Calculations on L12 Pd3Sn with LDA yield a shear modulus of 70 GPa and a tensile modulus of 188 GPa.
With r2SCAN, we obtain for intermetallic Sr2Pt2Cu (Immm) a volume per atom of 23 Å³ per atom.
Calculations on intermetallic LiAg5Cd4 (201) (P-1) with r2SCAN yield a surface energy of 0.8 J/m2.
With r2SCAN, we obtain for magnesite (MgCO3) (R-3c) a formation energy from the elements of -2.2 eV atom⁻¹. As measured, it has a formation enthalpy of -1095.8 kJ/mol, or -2.2714 eV/atom (magnesite, 298.15 K).
Calculations on YZr3N4 (yttrium zirconium nitride) (Pm-3m) with r2SCAN yield a bulk modulus K of 238 GPa.
Calculations on CeRu2OsB2 (Cmmm) with r2SCAN yield a bulk modulus K of 251 GPa.
Calculations on a neutral Ge vacancy in ZrGeTe4 (Cmc21) with r²SCAN+rVV10 yield a change in net magnetic moment per vacancy of 0.00 μ_B.
Calculations on orthorhombic Y2TiO5 (Pnma) with r2SCAN yield a crystal elongation from the Wulff construction of 1.11, an equilibrium crystal shape (ECS) flatness of 1.25, a surface area fraction of the dominant form on the equilibrium crystal shape of 52 %, a weighted surface energy γ̄ (Wulff shape) of 1.056 J/m2, a nanoparticle formation energy (size 5 nm) of -3.619 eV atom⁻¹ and a sphericity of the equilibrium crystal shape of 0.86.
With r2SCAN, we obtain for Ba2GeAs2 (P21/c) a bulk modulus K of 36 GPa.
Calculations on MgAl(HPO4)(PO4)·2H2O (001) (P21) with r²SCAN+rVV10 yield a surface energy of 0.6 J/m2.
Calculations on BaNiTeO6 (11-22) (P312) (no spin) with r²SCAN+U yield an E_vac − E_VBM of 5.5 eV.
With RPBE, we obtain for intermetallic Re2Al (110) (I4/mmm) a surface energy of 2.5 J/m2.
With r²SCAN, against HSE06's band edges, we obtain for an interstitial Mn atom in AlSiCN (P3m1) a donor level below the CBM of 1.34 eV, an acceptor energy level EA measured from the top of the valence band of 3.32 eV and a trap depth of the deepest defect level, relative to the nearest band edge of 1.73 eV.
Calculations on an interstitial Al atom in Nb4N5 (niobium nitride) (I4/m) with r2SCAN (remark: sensitive to the k-mesh) yield a binding energy of a single interstitial Al atom of 0.71 eV and an intercalation voltage for one added Al atom of 0.24 V.
Calculations on a (001)-oriented surface of Ti3Nb2C4 (titanium niobium carbide) (C2/m) with r2SCAN yield a work function φ of 3.4 eV.
With r2SCAN, we obtain for intermetallic Ta11Al4 (001) (P42/mnm) a surface energy of 2.5 J/m2.
Calculations on chalcopyrite TlCuSe2 with r²SCAN+rVV10 yield a density ρ of 7.00 g/cm3, an E_compound − E_competing phases of 10 meV/atom, a cohesion energy of 3.25 eV atom⁻¹ and a D(EF) of 0.02 per eV per atom. Measurements on it find a density of 7.11 g/cm³ (chalcopyrite, L.T.).
With r²SCAN+rVV10, we obtain for a (100)-oriented surface of TiTa2C (titanium tantalum carbide) (Cmmm) a surface energy of 2.6 J/m2.
Calculations on a (111)-oriented surface of LiSr2Fe2N3 (lithium strontium iron nitride) (C2/c) with r2SCAN yield a work function φ of 2.2 eV.
With r2SCAN, we obtain for a neutral N vacancy in Y3AgN (yttrium silver nitride) (Cmcm) (N-rich) an energy of formation of 3.8 eV.
With r2SCAN, we obtain for intermetallic Ti3Ir3Al2 (001) (P4/mmm) a surface energy of 1.9 J/m2.
Calculations on L12 YAl3 (210) with r2SCAN yield a work function φ of 3.4 eV.
With r2SCAN, we obtain for interstitial Li in Ge3Si13 (P1) (remark: may include the filling of a band) a binding energy of a single interstitial Li atom of -0.37 eV and an intercalation voltage for one added Li atom of -0.37 V.
With r²SCAN+rVV10, we obtain for the (001) surface of Cs2PbTe3 (Pnma) an E_vac − E_VBM of 3.2 eV.
Calculations on delafossite AgScO2 (R-3m) with r2SCAN yield an OH adsorption free energy of 1.61 eV, a η_OER of 0.94 V, a ΔG_O* − ΔG_OH* of 2.17 eV and an unsigned offset of the step free energy ΔG(OH → O) from 1.6 eV of 0.57 eV.
Calculations on In3GaO6 (R-3) with r2SCAN yield a formation energy from the elements of -1.9 eV atom⁻¹.
Calculations on GdCrO4 (I41/amd) with r2SCAN yield a formation energy from the elements of -2.8 eV atom⁻¹.
With HSE06, we obtain for TaXe8I7F56 (I4) a theoretical bandgap energy of 4.7 eV.
With r2SCAN, we obtain for Ni5Si (Cmmm) a shear modulus of 100 GPa and a tensile modulus of 261 GPa.
Calculations on an interstitial H atom in ZrSnO3 (zirconium tin oxide) (R-3) with r²SCAN+rVV10, against HSE06's band edges yield a donor level below the CBM of 1.32 eV, an acceptor energy level EA measured from the top of the valence band of 1.63 eV, a trap depth of the deepest defect level, relative to the nearest band edge of 1.32 eV and a defect formation energy of the +1 hydrogen interstitial at the valence band edge with respect to gaseous H2 of -0.05 eV.
With G₀W₀@r²SCAN, we obtain for Ga(SH)S (Pca21) (atoms: as cut) a theoretical fundamental band gap from G₀W₀ of 4.15 eV.
Calculations on GaAl2P3 (gallium aluminum phosphide) (Cc) with a search for surface states (r²SCAN+rVV10) (remark: may differ on a face or cut of like energy) yield a theoretical surface Eg with a semi-local functional of 1.36 eV.